Formula  Symmetry  Theory  Magnetic moment [μ_B/atom]
LaTe3  #63  optB86b-vdW  0.0
Nb3P  #82  DFT-r2SCAN  0.0
Li3Cd2Fe3S8  Cc  r2SCAN+rVV10  0.3
La12Lu3Ni2  #139  DFT-r2SCAN  0.0
NiIr2Zn5  Pbam  r2SCAN+rVV10  0.0
Br2Mn2O  #119  r2SCAN+U  0.0
Sc2Rh6B  Fm-3m  DFT-PBE  0.0
Cl6KMn4N  #113  r2SCAN+U  0.0
CrCuF6  #148  r2SCANh  0.1
LaPt3Rh2  #191  DFT-r2SCAN  0.0
YPt4Al4  R-3m  DFT-r2SCAN  0.0
CoGeLi2O4  #7  DFT-r2SCAN  0.0
CaO3V  #15  DFT-r2SCAN  0.0
MgMnO2  #15  r2SCAN+U  0.0
As12BaRh4  #204  DFT-r2SCAN  0.0
ThCr2Si2-type As2BaRu2  -  DFT-r2SCAN  0.0